DFT results

We ran HSE06 on Hf3ZrC2N2 [Pmm2, #25] (remark: doubtful: it includes the strain energy of another functional's geometry) and found that its ΔEf is -1.49 eV atom⁻¹. When LaYCN2O2 [P3m1, #156] is calculated with LDA, the lowest Γ-point phonon frequency excluding acoustic modes (imaginary reported as negative) is 106.8 cm^-1. When SnGeSiO6 [P312, #149] (-3% biaxial strain in the (0001) plane) is calculated with PBEsol, the mean in-plane stress σ∥ (positive = tensile) is -16.12 GPa. When In3AlP3Sb [Pmm2, #25] (+3% biaxial strain in the (100) plane) is calculated with PET-OMat-S+D3(BJ) (machine-learned potential) (remark: without LO-TO splitting), the ω_max(Γ) is 363 cm^-1. We ran HSE06 on In3GaAlN5 [R3m] (+3% biaxial strain in the (10-10) plane, other dimensions held) and found that its computed minimum direct band gap is 0.953 eV, its E(ε) − E(0) is 28.22 meV atom⁻¹ and its mean in-plane stress σ∥ (positive = tensile) is 10.38 GPa. When K2Te [P4/nmm, #129] is calculated with DD-r2SCANH, the computed energy band gap is 3.50 eV. When LaCu2Ga3 [P6/mmm] is calculated with PBEsol, the elastic stiffness constant C33 is 181.2 GPa, the elastic stiffness constant C44 is 66.74 GPa, the polycrystalline Poisson's ratio ν (Hill average) is 0.282, the vL (polycrystal) is 4.627 km s⁻¹, the speed of sound (shear waves, polycrystal) is 2.548 km s⁻¹ and the θD from elastic constants is 329.5 K. When Cu2AuZn3 [P4/mmm, #123] is calculated with optB88-vdW, the DOS within ~0.2 eV of EF is 0.245 states/eV per atom.